| Crystal | Space group | System | Functional | a_iso(¹⁴N) [MHz] | Dipolar hyperfine coupling T of ¹⁴N (A∥ = A_iso + 2T) [MHz] | Integrated spin magnetization in the atom's Voronoi volume [electrons] |
|---|---|---|---|---|---|---|
| wurtzite AlN | P63mc | Si on Al's site next to Zr on Al's site, charge 0, spin 1, about C1 symmetry, nucleus: N with 1 Si at 1.71 Å, 2 Al at 1.86 to 1.92 Å and 1 Zr at 2.18 Å, 2.18 Å from the atom with the most spin | DD-PBE0 on HSE06 geometries | 1.88 | 1.02 | 0.094 |